GGA-PBEsol gives TaVSi2P2 in P4mm a density of states within about 0.2 eV of the Fermi level of 0.264 states/eV per atom, a shear modulus (Hill average) of 108.4 GPa, a Young's modulus (Hill average) of 271.6 GPa, an elastic constant C11 of 341.9 GPa, an elastic constant C12 of 110.6 GPa and an elastic constant C13 of 77.68 GPa.

r2SCAN+SOC gives moncheite (platinum ditelluride) ([11-20] axis strained uniaxially by -1%) a density of states within about 0.2 eV of the Fermi level of 0.384 states/eV per atom, a mean Fermi velocity of 4.829 10⁵ m/s, an energy relative to the unstrained cell of 0.818 meV/atom and a uniaxial stress, positive in tension of -1.028 GPa.